Simulation summary

Q: What does one-shot HSE06 on r2SCAN+rVV10 orbitals and geometries give for a freestanding ZrO2 membrane with (001) faces and 6 cation layers, derived from the tetragonal P42/nmc polymorph (Miller indices referred to a 3.6 × 3.6 × 5.2 Å cell, 2 NH3 adsorbed per 26 Å² surface cell on each side) (remark: not checked against measurements; the lowest empty level may be a vacuum state; it may have no barrier to the lower form; sensitive to the arrangement of H; only metastable; the k-mesh can miss a band edge)?
A: The mean of the top- and bottom-surface EAs is 0.61 eV and the calculated band gap E_g (counting any surface states) is 4.61 eV.